Calculated properties

Crystal, Case, Method, Remark, ΔH of reaction at 298 K [kJ mol⁻¹]
gas-phase protolysis Ru(Me-amd)2(CO)2 + CH3CH(CH3)OH → Ru(CH3CH(CH3)O)(Me-amd)(CO)2 + HMe-amd, "HMe-amd: N,N'-dimethylacetamidine, Me-amd: N,N'-dimethylacetamidinate", r²SCAN-D4//ωB97X-D3(BJ) (ωB97X-V for some structures), the same calculation in ωB97M-V missed its lab check on transition metals' reaction enthalpies, 91.8
gas-phase reaction Sn(NH2)2Cl2 + NH3 → Sn(NH2)3Cl + HCl, -, PW6B95-D3(BJ)//ωB97X-D3(BJ), -, 85.1
gas-phase abstraction Sc(Me-amd)3 + H → Sc(CH3NC(CH2)NCH3)(Me-amd)2 + H2, "Me-amd: N,N'-dimethylacetamidinate", PW6B95-D3(BJ)//ωB97X-D3(BJ), the same calculation in ωB97M-V missed its lab check on transition metals' reaction enthalpies, -32.1
metathesis reaction SnH3Cl + SiH4 → SnH4 + SiH3Cl in the gas phase, -, PBE0-D3(BJ)//ωB97X-D3(BJ), not checked against measurements, -3.0
gas-phase reaction between RhCl3 and SiHCl yielding the insertion product Rh(SiHCl2)Cl2, -, PW6B95-D3(BJ)//ωB97X-D3(BJ), the same calculation in ωB97M-V missed its lab check on transition metals' reaction enthalpies; a ground state's spin is unsure, -371.5
gas-phase ligand exchange Sc(N(CH3)2)3 + AlCl3 → Sc(N(CH3)2)2Cl + Al(N(CH3)2)Cl2, -, PW6B95-D3(BJ)//ωB97X-D3(BJ), not checked against measurements, -78.7
metathesis reaction Si(CH2CH3)3(CH3) + Zn(C2H5)2 → Si(CH2CH3)4 + Zn(C2H5)(CH3) in the gas phase, -, PW6B95-D3(BJ)//ωB97X-D3(BJ), not checked against measurements, -9.7
gas-phase reaction Pt(CH3)Cl(CO)2 + HCl → PtCl2(CO)2 + CH4, -, CCSD(T)//ωB97X-D3(BJ), the same calculation in ωB97M-V missed its lab check on transition metals' reaction enthalpies, -59.4